Calculated properties

PET-OMat-S+D3(BJ) (machine-learned potential) predicts that SrAu<sub>2</sub>SnS<sub>4</sub> in I222 has a formation energy from the elements of -0.77 eV per atom. r2SCAN predicts that Co<sub>2</sub>Ge<sub>3</sub>O<sub>8</sub> in C2/m (remark: doubtful: two programs disagree under PBEsol) has a calculated bandgap of 1.60 eV. PBEsol gives black phosphorus in Cmce a calculated bandgap of 0.00 eV. When it is measured, the band gap is 0.3 eV (black phosphorus, direct). SCAN+rVV10 predicts that Ce<sub>Ta</sub> in tantalum pentoxide (Ta<sub>2</sub>O<sub>5</sub>) in Pmmn (Ce doping level: 12.5%) (remark: doubtful: the moment doesn't fit the electron count, so bands are partly filled on this k-mesh) has a total magnetic moment per cell of 0.659 μ_B and a max. atomic spin moment m<sub>s</sub> of 0.089 μ_B. r2SCAN predicts that TiCu<sub>3</sub> in P6<sub>3</sub>/mmc has an average DOS within approximately ±0.4 eV of the Fermi level of 0.880 states/eV per atom. WC predicts that La<sub>3</sub>AuGa<sub>2</sub> in P4/mmm has a calculated bandgap of 0.00 eV. PBEsol predicts that Cu substituting for Fe (next to 8 Fe) in Fe3Ge in Fm-3m (8.33% Cu) has an average DOS within approximately ±0.4 eV of the Fermi level of 0.917 states/eV per atom, a spin polarisation in the vicinity of the Fermi level of -17.26 %, a total magnetic moment per cell of 18.32 μ_B and a max. atomic spin moment m<sub>s</sub> of 2.598 μ_B. PBEsol+DMFT gives the thortveitite-type manganese pyroarsenate(110) surface (thickness t = 10.4 Å) (remark: not the ground state) a calculated bandgap of 3.65 eV. r2SCAN gives neutral V<sub>In</sub> (12-fold site) in CaPt<sub>2</sub>In<sub>7</sub> in I4/mmm (supercell of 30 atoms) an average DOS within approximately ±0.4 eV of the Fermi level of 0.407 states/eV per atom. HSE06 gives Cu2CdSnTe4 in Fmm2 a calculated bandgap of 0.66 eV. r2SCAN predicts that the NaCl-type indium arsenide(110) surface (thickness t = 16.0 Å) has an average DOS within approximately ±0.2 eV of the Fermi level of 0.533 states/eV per atom. SG4 gives the BeOsSi(100) surface in I4mm (thickness t = 8.9 Å) a surface energy per unit area of 3.36 J m-2. rVV10 gives neutral V<sub>Ge</sub> (next to 6 Se) in ordered Sn<sub>0.5</sub>Ge<sub>0.5</sub>S<sub>0.75</sub>Se<sub>1.25</sub> in P3m1 (36-atom supercell, elemental reference states) a defect formation enthalpy ΔH<sub>f</sub> of 1.46 eV. LDA gives P<sub>Te</sub> (next to 3 Bi and 3 Ge) in hexagonal Ge<sub>2</sub>Bi<sub>2</sub>Te<sub>5</sub> (site fraction 1/20) (remark: doubtful: it includes the strain energy of another functional's geometry) a substitution energy E<sub>sub</sub> of 0.78 eV. HSE06 gives the LiSrAs(010) surface in Pnma (thickness t = 4.5 Å) a calculated bandgap of 1.04 eV. PBEsol predicts that the DyAl<sub>2</sub>Si<sub>2</sub>(10-11) surface in P-3m1 (thickness t = 12.6 Å) (remark: not the ground state) has a work function of 3.68 eV.